BaSiP2O8 (space group C2/m), at 6 GPa / PBEsol (remark: without LO-TO splitting) / top zone-centre optical mode 1205 1/cm
rock-salt NaCl (space group Fm-3m), +1.6% biaxial strain in the (110) plane / GW (G0W0 from LDA) / computed lowest direct bandgap 7.959 eV; vs measured: unstrained NaCl (NaCl structure, Fm-3m): band gap 8.5 eV (approximate value)
CaIn2SnO6 (space group R3), at 3 GPa / PBEsol / V/N 12.7 Å³ per atom
AlSnTe3 (space group #162), (0001) biaxial strain, ε = -2% / r²SCAN+rVV10 / V/N 31.3 Å³ per atom
CaPbHf2O6 (space group #44) / MS-B86bl / computed band-gap energy 3.54 eV
Ge2SnTe3S (space group #8) / r²SCAN / V/N 29.2 Å³ per atom
InAl4P4Sb (space group #160) / LDA (remark: doubtful: the gap is so narrow that the bands may be inverted) / electron band mass 0.34 m₀
GaAlB2P4 (space group #8) / RPA@r²SCAN / ΔEf -0.40 eV per atom
TaTiB4 (space group P6/mmm) / r²SCAN+rVV10 / ρ × λ parallel to the c axis 8.358 10⁻¹⁶ Ω m²
KTl2NbSe4 (space group #121) / r²SCAN (remark: doubtful) / electron band mass 1.03 m₀
Cs2CaMgI2Br4 (space group #139) / PBEsol / computed band-gap energy 3.53 eV
Ti3WC2As2 (space group #156) / PET-OMat-S (machine-learned potential) / ΔEf -0.71 eV per atom